Simulation summary

Compound & Symmetry & Method & Remark & Energy of formation [eV per atom] \\
\hline
TaMoO5 & Pmma & r²SCAN & - & -2.48 \\
monoclinic Sn2PtS4Se2 & C2/m & PET-OMAD-S (machine-learned potential) & doubtful: it includes the strain energy of another functional's geometry & -0.43 \\